According to r2SCAN+SOC, a (101)-oriented surface of Mo3VTa2 (P4/mmm) (film thickness 6.0 Å) has a calculated energy gap of 0.00 eV. According to PBEsol, a neutral missing cesium atom (VCs) (next to 4 Bi and 7 Cs) in Bi2KCs5 (P-6m2) (32-atom supercell, elemental reference states) has an E_f of 0.83 eV. According to r2SCAN+SOC, a (101)-oriented surface of AuNiBaP (P4/nmm) (film thickness 7.3 Å) (remark: doubtful: it includes the strain energy of another functional's geometry) has a γ_surf of 0.77 J/m². According to r²SCAN, a (001)-oriented surface of TiHf4N4 (I4/m) (film thickness 6.8 Å) has a γ_surf of 1.67 J/m². According to r2SCAN+rVV10, a neutral missing selenium atom (VSe) (next to 3 Mo) in MoNbS2Se2 (Imm2) (24-atom supercell, elemental reference states) has an E_f of 3.33 eV. At the r²SCAN level, Ga substituting for Zn in Nb3Ir4Zn (P4/mmm) (1 in 4) shows a N(E) within ~0.4 eV of EF of 0.717 states/eV per atom. At the LDA level, Ni5Mo (F-43m) (remark: doubtful: it includes the strain energy of another functional's geometry) shows a formation enthalpy of -0.02 eV per atom. At the rVV10 level, a (100)-oriented surface of CuBaSi (P4/nmm) (film thickness 6.2 Å) (remark: doubtful: it includes the strain energy of another functional's geometry) shows a γ_surf of 0.70 J/m².